First-principles data

According to r2SCAN+rVV10, polar orthorhombic (Pca21) Hf0.5Zr0.5O2 with Sc on 6.25% of the cation sites and compensating vacancies on 1.56% of the O sites (film orientation (001), -3% biaxial strain, Hf15Zr15Sc2O63 simulation cell, one quasi-random structure) has an effective coordination number of O of 3.4 and a mean bond length around O of 2.109 Å.

According to r2SCAN+rVV10, tetragonal P42/nmc Hf0.5Zr0.5O2 with Si substituting 6.25% of the cations (film constrained in plane to the (001) net of the polar phase, biaxially strained by +1%, own lowest-energy orientation, alloy modeled by one Hf15Zr15Si2O64 SQS) (remark: the tetragonal cell is distorted, and is tetragonal only on average) has an effective coordination number of O of 2.9 and a mean bond length around O of 2.071 Å.

According to r2SCAN+rVV10, Pca2₁ Hf0.5Zr0.5O2 with 6.25% Ce on the cation sites (film orientation (111), +3% biaxial strain, Hf15Zr15Ce2O64 simulation cell, one quasi-random structure) has an effective coordination number of O of 3.3 and a mean bond length around O of 2.156 Å.

At the r2SCAN+rVV10 level, HfO2 in the monoclinic P21/c phase with cation-site fractions of 6.25% Al and 3.12% Ti and a compensating O-site vacancy fraction of 1.56% (zero stress, one Hf29Al2TiO63 special quasirandom structure (SQS)) shows an effective coordination number of O of 3.3 and a mean bond length around O of 2.098 Å.

According to r2SCAN+rVV10, polar orthorhombic (Pca21) Hf0.5Zr0.5O2 with Sr on 3.12% of the cation sites and compensating vacancies on 1.56% of the O sites ((001) film at -2% biaxial strain, one quasi-random Zr16Hf15SrO63 cell) has an effective coordination number of O of 3.4 and a mean bond length around O of 2.121 Å.

According to r2SCAN+rVV10, t-HfO2 (space group P42/nmc) co-doped with 6.25% Gd and 6.25% Sc on cation sites plus 3.12% compensating V_O per O site (zero stress, one Hf28Gd2Sc2O62 special quasirandom structure (SQS)) (remark: the tetragonal cell is distorted, and is tetragonal only on average) has an effective coordination number of O of 3.5 and a mean bond length around O of 2.144 Å.

At the r2SCAN+rVV10 level, polar orthorhombic (Pca21) Hf0.5Zr0.5O2 with Mg on 6.25% of the cation sites and compensating vacancies on 3.12% of the O sites (zero stress, one Hf15Zr15Mg2O62 special quasirandom structure (SQS)) shows an effective coordination number of O of 3.4 and a mean bond length around O of 2.129 Å.

According to r2SCAN+rVV10, Gd-doped antipolar orthorhombic Pbca Hf0.5Zr0.5O2 with 6.25% Gd on the cation sites and 1.56% charge-compensating O vacancies on the O sites (film constrained in plane to the (001) net of the polar phase, biaxially strained by 0%, own lowest-energy orientation, alloy modeled by one Hf15Zr15Gd2O63 SQS) has an effective coordination number of O of 3.4 and a mean bond length around O of 2.146 Å.

At the r2SCAN+rVV10 level, La-doped antipolar orthorhombic Pbca Hf0.5Zr0.5O2 with 6.25% La on the cation sites and 1.56% charge-compensating O vacancies on the O sites (film constrained in plane to the (111) net of the polar phase, biaxially strained by -2%, own lowest-energy orientation, alloy modeled by one Hf15Zr15La2O63 SQS) shows an effective coordination number of O of 3.4 and a mean bond length around O of 2.130 Å.

At the r2SCAN+rVV10 level, polar orthorhombic (Pca21) Hf0.5Zr0.5O2 with Ba on 3.12% of the cation sites and compensating vacancies on 1.56% of the O sites (film orientation (111), -1% biaxial strain, Zr16Hf15BaO63 simulation cell, one quasi-random structure) shows an effective coordination number of O of 3.3 and a mean bond length around O of 2.130 Å.

According to r2SCAN+rVV10, the antipolar Pbca phase of HfO2 with In and Nb substituted on 3.12% and 3.12% of the cation sites, respectively (zero stress, one Hf30InNbO64 special quasirandom structure (SQS)) has an effective coordination number of O of 3.4 and a mean bond length around O of 2.130 Å.

At the r2SCAN+rVV10 level, polar orthorhombic (Pca21) ZrO2 with Gd on 6.25% of the cation sites, Si on 3.12% of the cation sites and compensating vacancies on 1.56% of the O sites (stress-free, one quasi-random Zr29Gd2SiO63 cell) shows an effective coordination number of O of 3.2 and a mean bond length around O of 2.112 Å.

According to r2SCAN+rVV10, charge-compensated Mo-doped polar orthorhombic Hf0.5Zr0.5O2 (Pca2_1) with Mo on 12.5% and vacancies on 6.25% of the cation sites (zero stress, one Zr14Hf12Mo4O64 special quasirandom structure (SQS)) has an effective coordination number of O of 2.8 and a mean bond length around O of 2.060 Å.

At the r2SCAN+rVV10 level, the antipolar Pbca phase of ZrO2 with In and Nb substituted on 12.5% and 12.5% of the cation sites, respectively (zero stress, one Zr24In4Nb4O64 special quasirandom structure (SQS)) shows an effective coordination number of O of 3.4 and a mean bond length around O of 2.134 Å.

At the r2SCAN+rVV10 level, ZrO2 in the polar orthorhombic Pca2_1 structure with Ga replacing 3.12% and Sc replacing 3.12% of the cations, charge-balanced by vacancies on 1.56% of the O sites (zero stress, one Zr30GaScO63 special quasirandom structure (SQS)) shows an effective coordination number of O of 3.4 and a mean bond length around O of 2.135 Å.